First-principles data

With ωB97X-D3(BJ), we obtain for gaseous Sc(tBu)Cl2⁺ (doublet, rearranged, cation of: (tert-butyl)dichloroscandium) a Hirshfeld charge on Sc of 0.68 e, a Hirshfeld partial charge on each chlorine atom of -0.16 e, an unpaired spin population on scandium from Hirshfeld analysis of 0.15, a lowest Hirshfeld spin population on a single Cl atom of 0.00 and a maximum Hirshfeld spin population on a single Cl atom of 0.02. With ωB97X-D3(BJ), we obtain for gaseous Sc(iPr)Cl2 (name: dichloro(isopropyl)scandium) a Hirshfeld charge on Sc of 0.60 e, an isopropyl Hirshfeld charge of -0.03 e and a Hirshfeld partial charge on each chlorine atom of -0.28 e.